tetragonal YAcF$_6$ (yttrium actinium fluoride) (P4$_2$/m, no. 84) by r²SCAN shifted to the HSE06 gap => direct absorption edge (α = 1 μm⁻¹) 9.26 eV, computed offset of the absorption onset above the band gap 0.06 eV, direct absorption edge (α = 10 μm⁻¹) 10.04 eV, direct absorption coefficient at 589 nm 0.00 per μm, theoretical maximum power conversion efficiency of a 0.5 μm thick solar cell from direct absorption 0.0 %
C8H5BrCl3N3 (P21/m) by r²SCAN+rVV10 shifted to the HSE06 gap => direct absorption edge (α = 1 μm⁻¹) 3.25 eV, computed offset of the absorption onset above the band gap 0.08 eV, direct absorption edge (α = 10 μm⁻¹) 3.33 eV, direct absorption coefficient at 589 nm 0.00 per μm, theoretical maximum power conversion efficiency of a 0.5 μm thick solar cell from direct absorption 2.1 %
tetragonal holmium pyrogermanate by r²SCAN shifted to the HSE06 gap (remark: 4f levels left out) => direct absorption edge (α = 1 μm⁻¹) 5.80 eV, computed offset of the absorption onset above the band gap 0.03 eV, direct absorption edge (α = 10 μm⁻¹) 6.68 eV, direct absorption coefficient at 589 nm 0.00 per μm, theoretical maximum power conversion efficiency of a 0.5 μm thick solar cell from direct absorption 0.0 %
monoclinic Zn$_3$Ga$_2$(SeO$_3$)$_6$ (P2$_1$/c, no. 14) by r²SCAN shifted to the HSE06 gap => direct absorption edge (α = 1 μm⁻¹) 5.68 eV, computed offset of the absorption onset above the band gap 0.08 eV, direct absorption edge (α = 10 μm⁻¹) 5.91 eV, direct absorption coefficient at 589 nm 0.00 per μm, theoretical maximum power conversion efficiency of a 0.5 μm thick solar cell from direct absorption 0.0 %
monoclinic Ba$_2$HgO$_2$Br$_2$ (C2/m, no. 12) by r²SCAN+rVV10 shifted to the HSE06 gap => direct absorption edge (α = 1 μm⁻¹) 5.22 eV, computed offset of the absorption onset above the band gap 0.24 eV, direct absorption edge (α = 10 μm⁻¹) 5.59 eV, direct absorption coefficient at 589 nm 0.00 per μm, theoretical maximum power conversion efficiency of a 0.5 μm thick solar cell from direct absorption 0.0 %
RbLi2PbF5 (P4/mmm) by r²SCAN shifted to the HSE06 gap with spin–orbit coupling => direct absorption edge (α = 1 μm⁻¹) 5.67 eV, computed offset of the absorption onset above the band gap 0.01 eV, direct absorption edge (α = 10 μm⁻¹) 5.69 eV, direct absorption coefficient at 589 nm 0.00 per μm, theoretical maximum power conversion efficiency of a 0.5 μm thick solar cell from direct absorption 0.0 %
SrNi2F6 (P-31m) by r²SCAN+U shifted to the HSE06 gap => direct absorption edge (α = 1 μm⁻¹) 6.44 eV, computed offset of the absorption onset above the band gap 0.11 eV, direct absorption edge (α = 10 μm⁻¹) 8.31 eV, direct absorption coefficient at 589 nm 0.00 per μm, theoretical maximum power conversion efficiency of a 0.5 μm thick solar cell from direct absorption 0.0 %
monoclinic ZnTa$_2$(P$_2$O$_7$)$_3$ (P2$_1$/c, no. 14) by r²SCAN shifted to the HSE06 gap => direct absorption edge (α = 1 μm⁻¹) 5.24 eV, computed offset of the absorption onset above the band gap 0.04 eV, direct absorption edge (α = 10 μm⁻¹) 5.62 eV, direct absorption coefficient at 589 nm 0.00 per μm, theoretical maximum power conversion efficiency of a 0.5 μm thick solar cell from direct absorption 0.0 %
triclinic C$_{11}$H$_{15}$N$_3$O$_3$S (P$\bar{1}$, no. 2) by r²SCAN+rVV10 shifted to the HSE06 gap => direct absorption edge (α = 1 μm⁻¹) 4.24 eV, computed offset of the absorption onset above the band gap 0.18 eV, direct absorption edge (α = 10 μm⁻¹) 4.24 eV, direct absorption coefficient at 589 nm 0.00 per μm, theoretical maximum power conversion efficiency of a 0.5 μm thick solar cell from direct absorption 0.0 %
tetragonal Rb$_3$InBr$_4$ (rubidium indium bromide) (I4/mmm, no. 139) by r²SCAN+rVV10 shifted to the HSE06 gap => direct absorption edge (α = 1 μm⁻¹) 3.33 eV, computed offset of the absorption onset above the band gap 0.03 eV, direct absorption edge (α = 10 μm⁻¹) 3.46 eV, direct absorption coefficient at 589 nm 0.00 per μm, theoretical maximum power conversion efficiency of a 0.5 μm thick solar cell from direct absorption 2.1 %
monoclinic C$_4$H$_6$O$_3$ (P2$_1$/c, no. 14) by r²SCAN+rVV10 shifted to the HSE06 gap => direct absorption edge (α = 1 μm⁻¹) 7.93 eV, computed offset of the absorption onset above the band gap 0.09 eV, direct absorption edge (α = 10 μm⁻¹) 8.05 eV, direct absorption coefficient at 589 nm 0.00 per μm, theoretical maximum power conversion efficiency of a 0.5 μm thick solar cell from direct absorption 0.0 %
trigonal PbCd$_2$Cl$_6$ (lead cadmium chloride) (P$\bar{3}$1m, no. 162) by r²SCAN shifted to the HSE06 gap with spin–orbit coupling => direct absorption edge (α = 1 μm⁻¹) 3.91 eV, computed offset of the absorption onset above the band gap 0.02 eV, direct absorption edge (α = 10 μm⁻¹) 4.18 eV, direct absorption coefficient at 589 nm 0.00 per μm, theoretical maximum power conversion efficiency of a 0.5 μm thick solar cell from direct absorption 0.1 %
monoclinic Mg$_2$TaN$_3$ (magnesium tantalum nitride) (C2/c, no. 15) by r²SCAN shifted to the HSE06 gap => direct absorption edge (α = 1 μm⁻¹) 3.45 eV, computed offset of the absorption onset above the band gap 0.79 eV, direct absorption edge (α = 10 μm⁻¹) 3.61 eV, direct absorption coefficient at 589 nm 0.00 per μm, theoretical maximum power conversion efficiency of a 0.5 μm thick solar cell from direct absorption 1.1 %
monoclinic C$_4$H$_{18}$B$_{10}$N$_2$ (C2/c, no. 15) by r²SCAN+rVV10 shifted to the HSE06 gap => direct absorption edge (α = 1 μm⁻¹) 3.96 eV, computed offset of the absorption onset above the band gap 0.05 eV, direct absorption edge (α = 10 μm⁻¹) 4.06 eV, direct absorption coefficient at 589 nm 0.00 per μm, theoretical maximum power conversion efficiency of a 0.5 μm thick solar cell from direct absorption 0.0 %
Ba2CuO2Br (R-3m) by r²SCAN+rVV10 shifted to the HSE06 gap => direct absorption edge (α = 1 μm⁻¹) 3.91 eV, computed offset of the absorption onset above the band gap 0.09 eV, direct absorption edge (α = 10 μm⁻¹) 4.63 eV, direct absorption coefficient at 589 nm 0.00 per μm, theoretical maximum power conversion efficiency of a 0.5 μm thick solar cell from direct absorption 0.1 %
monoclinic C$_9$H$_6$F$_3$NOS (P2$_1$, no. 4) by r²SCAN+rVV10 shifted to the HSE06 gap => direct absorption edge (α = 1 μm⁻¹) 4.34 eV, computed offset of the absorption onset above the band gap 0.01 eV, direct absorption edge (α = 10 μm⁻¹) 4.35 eV, direct absorption coefficient at 589 nm 0.00 per μm, theoretical maximum power conversion efficiency of a 0.5 μm thick solar cell from direct absorption 0.0 %
B-type thulium disilicate by r²SCAN shifted to the HSE06 gap (remark: 4f levels left out) => direct absorption edge (α = 1 μm⁻¹) 7.09 eV, computed offset of the absorption onset above the band gap 0.59 eV, direct absorption edge (α = 10 μm⁻¹) 7.86 eV, direct absorption coefficient at 589 nm 0.00 per μm, theoretical maximum power conversion efficiency of a 0.5 μm thick solar cell from direct absorption 0.0 %
NaInSi$_2$O$_6$ clinopyroxene by r²SCAN shifted to the HSE06 gap => direct absorption edge (α = 1 μm⁻¹) 5.83 eV, computed offset of the absorption onset above the band gap 0.24 eV, direct absorption edge (α = 10 μm⁻¹) 7.10 eV, direct absorption coefficient at 589 nm 0.00 per μm, theoretical maximum power conversion efficiency of a 0.5 μm thick solar cell from direct absorption 0.0 %
triclinic C$_9$H$_{11}$AlO$_2$S (P$\bar{1}$, no. 2) by r²SCAN+rVV10 shifted to the HSE06 gap => direct absorption edge (α = 1 μm⁻¹) 5.05 eV, computed offset of the absorption onset above the band gap 0.11 eV, direct absorption edge (α = 10 μm⁻¹) 5.59 eV, direct absorption coefficient at 589 nm 0.00 per μm, theoretical maximum power conversion efficiency of a 0.5 μm thick solar cell from direct absorption 0.0 %
monoclinic AlIrCl$_6$ (aluminum iridium chloride) (C2, no. 5) by r²SCAN+rVV10 shifted to the HSE06 gap => direct absorption edge (α = 1 μm⁻¹) 3.91 eV, computed offset of the absorption onset above the band gap 0.16 eV, direct absorption edge (α = 10 μm⁻¹) 4.03 eV, direct absorption coefficient at 589 nm 0.00 per μm, theoretical maximum power conversion efficiency of a 0.5 μm thick solar cell from direct absorption 0.1 %
orthorhombic RbGdCdSe$_3$ (rubidium gadolinium cadmium selenide) (Cmcm, no. 63) by r²SCAN+rVV10 shifted to the HSE06 gap => direct absorption edge (α = 1 μm⁻¹) 3.07 eV, computed offset of the absorption onset above the band gap 0.07 eV, direct absorption edge (α = 10 μm⁻¹) 3.35 eV, direct absorption coefficient at 589 nm 0.00 per μm, theoretical maximum power conversion efficiency of a 0.5 μm thick solar cell from direct absorption 3.9 %
triclinic K$_4$Bi$_2$O$_5$ (potassium bismuth oxide) (P$\bar{1}$, no. 2) by r²SCAN shifted to the HSE06 gap => direct absorption edge (α = 1 μm⁻¹) 3.83 eV, computed offset of the absorption onset above the band gap 0.15 eV, direct absorption edge (α = 10 μm⁻¹) 4.00 eV, direct absorption coefficient at 589 nm 0.00 per μm, theoretical maximum power conversion efficiency of a 0.5 μm thick solar cell from direct absorption 0.2 %
rhombohedral Rb$_2$TlGa$_3$F$_{12}$ (rubidium thallium gallium fluoride) (R$\bar{3}$m, no. 166) by r²SCAN shifted to the HSE06 gap => direct absorption edge (α = 1 μm⁻¹) 6.12 eV, computed offset of the absorption onset above the band gap 0.14 eV, direct absorption edge (α = 10 μm⁻¹) 6.23 eV, direct absorption coefficient at 589 nm 0.00 per μm, theoretical maximum power conversion efficiency of a 0.5 μm thick solar cell from direct absorption 0.0 %
orthorhombic Na$_5$CoH$_8$ (sodium cobalt hydride) (Cmmm, no. 65) by r²SCAN shifted to the HSE06 gap => direct absorption edge (α = 1 μm⁻¹) 4.91 eV, computed offset of the absorption onset above the band gap 0.91 eV, direct absorption edge (α = 10 μm⁻¹) 5.95 eV, direct absorption coefficient at 589 nm 0.00 per μm, theoretical maximum power conversion efficiency of a 0.5 μm thick solar cell from direct absorption 0.0 %